Calculated properties

compound	space group	theory	result
NaHf₂Ta₂Al₁₃Si	P4/nmm	r²SCAN	equilibrium morphology flatness 6.1; area fraction of the dominant facet family in the Wulff shape 77 %; ⟨γ⟩_Wulff 0.58 J/m2; energy of formation for a particle 5 nanometres in size -0.222 eV per atom; sphericity Ψ of the equilibrium particle shape 0.56
HfZr₇Si₁₀Se₂	Amm2	r²SCAN	equilibrium morphology flatness 5.17; ⟨γ⟩_Wulff 0.62 J/m2
K₃CaY₃Sc₆Ni₆Bi₈Se₃	P3m1	r2SCAN+rVV10	equilibrium morphology flatness 4.84; area fraction of the dominant facet family in the Wulff shape 72 %; ⟨γ⟩_Wulff 0.42 J/m2; energy of formation for a particle 5 nanometres in size -0.846 eV per atom; sphericity Ψ of the equilibrium particle shape 0.62
NaNi₂Al₂Ge₂SbO₁₂	C2	r2SCAN+U	equilibrium morphology flatness 5.07; area fraction of the dominant facet family in the Wulff shape 74 %; ⟨γ⟩_Wulff 0.59 J/m2